Calculated properties

Formula  Case  Method  Remark  Result
pristine AlN (10-10) facet  C atom (bonded to 3 H and Al) of intact adsorbed AlMe2Cl, adsorbed at a surface density of 1.08 × 10¹⁴ per cm²  r²SCAN ΔSCF on r²SCAN+rVV10 geometries  its lab check passed, but had no case like this; at best metastable, as a reacted form is lower  C 1s binding energy (referenced to the vacuum level of the adsorbate-free surface, calibrated to one measured line) 288.73 eV
atomic O adsorbed on fluorinated α-Al2O3(1-102), with 8.2 terminal F and 8.2 bridging F per nm²  adsorbate surface density 0.82 × 10¹⁸ m⁻²  r²SCAN+rVV10  the gap nearly closes, so it's sensitive to the cell and method; the surface is metastable, as it has a lower form; a bond of the surface opens  net atoms-in-molecules (Bader) charge on the adsorbate -1.70 e; change in vacuum level on adsorption -0.68 eV; absolute Hirshfeld spin moment of the adsorbate 0.01 Bohr magnetons
the gas-phase reaction InHEt2 → InHEt + Et  -  r²SCAN-D4//PBE0-D3(BJ)  not checked against measurements  bond-breaking enthalpy at 298 K 213.1 kJ/mol
cubic diamond (C)  ruthenium on a lattice site (Ru_C), lowest-energy configuration for each charge state  DFT-r2SCAN  one charge would lose its carrier to a band  charge-state transition level (0/+) referenced to the VBM -0.34 eV; pressure derivative of the (+1/0) level position above the valence-band maximum -1 meV/GPa; pressure derivative of the (+1/0) level depth below the conduction-band minimum 6 meV/GPa
amorphous Ta2O5 surface with an OH density of 4.7 nm⁻²  reaction O-H* + MoOF4 → O-MoOF3* + HF, surface cell area 1.27 nm², p = 10 Pa  transition-state theory on optB88-vdW//r²SCAN+rVV10  not checked against measurements; one patch of a glass that a learned potential made; the slab has a lower form; with estimated vibrations  −k_B d ln k_des/d(1/T) of the gaseous product at 250 °C 0.63 eV; base-10 logarithm of the product desorption rate constant in s⁻¹ at 250 °C 11.3
amorphous In-Ga-Zn oxide (In:Ga:Zn = 5:1:3)  O atom (bonded to 3 In and 1 Zn; 3.24 Å from the defect) at an O vacancy holding one H (charge +1; as H on metal; the missing O was bonded to 3 In and 1 Zn; nearest metals Zn at 1.6 Å, In at 2.1 Å, In at 2.6 Å, Zn at 3.0 Å and In at 3.0 Å)  HSE06 on r²SCAN geometries  such values missed their lab check; a learned potential made the glass  ¹⁷O quadrupole coupling constant (C_Q) -2.79 MHz
aqueous-phase oxidation of SiH3-SnH3 (a cluster representing SiGeSn) at the Si-Sn bond by the HO2⁻ ion  microsolvated by 3 additional H2O, c(etchant) = 1 mol/L, oxidation in multiple steps  B3LYP-D4/C-PCM  this method missed its lab check  rise in G at 25 °C evaluated between the same two points as the ωB97M-V barrier 45.1 kJ/mol
underdense amorphous InGaZnO4 of density 5.24 g/cm³  O atom (bonded to 2 In and 2 Zn; 3.11 Å from the defect) at interstitial H (charge +1; as a hydroxyl; nearest metals In at 2.6 Å, Zn at 2.6 Å, Ga at 2.7 Å, In at 2.8 Å and Zn at 2.8 Å)  DFT-r2SCAN  such values missed their lab check; a learned potential made the glass  ¹⁷O quadrupole coupling constant (C_Q) -3.58 MHz; quadrupolar asymmetry parameter η_Q 0.69